Simulation summary

Task: estimate the PBE0-1/3 result for cadmium on the mercury site (Cd_Hg) (next to 1 S and 3 Se) in Hg3SSe2 (Cm, No. 8) (1 of 18 replaced).
Answer: calculated widest DOS gap near the Fermi level E_F 1.263 eV and calculated energy separation between the highest filled and lowest empty states 1.263 eV